Simulation summary

Q: What does B2GP-PLYP-D3(BJ)//ωB97X-D3(BJ) give for the H⁻ + SiFCl⁺ ion-pair channel of gas-phase SiHFCl under electron impact (remark: not checked against measurements)?
A: The thermochemical threshold at 0 K is 11.36 eV.

Task: estimate the r2SCAN-D4//ωB97X-D3(BJ) result for the gas-phase dissociative ionization e⁻ + ZnCl(OiPr) → Zn(OiPr)⁺ + Cl + 2 e⁻ (remark: not checked against measurements).
Answer: thermochemical threshold at 0 K 12.54 eV

Q: What does ωB97M-V//ωB97X-D3(BJ) give for the dissociative ionization channel e⁻ + GeH₂(C₂H₄)(g) → GeH₂⁺(g, loosely bound fragments) + C₂H₄(g) + 2 e⁻ (remark: not checked against measurements)?
A: The thermochemical threshold at 0 K is 9.40 eV.

Q: What does CCSD(T)//ωB97X-D3(BJ) give for the dissociative attachment process e + SnF(NH₂) → F⁻ + Sn(NH₂) in the gas phase (remark: not checked against measurements)?
A: The thermochemical threshold at 0 K is 1.91 eV.